Formula  Case  Method  Remark  BE(Hf 4f7/2) relative to E_vac of the surface prior to adsorption (single-line experimental calibration) [eV]
aminated monoclinic HfO2(001) with 3.8 × 10¹⁴ cm⁻² bridging NH2 and 3.8 × 10¹⁴ cm⁻² bridging OH  surface Hf atom (bonded to 6 O; 1.7 Å below the adsorbate-free surface's top heavy atom) beside intact adsorbed O3, coverage 0.95 per nm²  HSE06 ΔSCF on r2SCAN+rVV10 geometries  its lab check passed, but had no case like this; the surface is metastable, as it has a lower form; its calibration, in a metal, may not carry over; at best metastable, as a reacted form is lower; a bond of the surface opens; less sure for a transition metal in a compound  20.84